First-principles data

1. 3C-carborundum (F-43m, #216), Ag(C) center, net charge +3 per defect, number density 1 x 10^20/cm^3, scattering by free charge carriers excluded: PBEsol (partly with r2SCAN force constants) + T-matrix and Boltzmann transport (remark: the same calculation in r2SCAN missed its lab check on dopants that give free carriers; the defect's scattering is probably a little low; from a small supercell, whose images affect the defect strongly) kL (T = 200 K) 211 W/m-K, kL (T = 400 K) 144 W/m-K, kL (T = 600 K) 108 W/m-K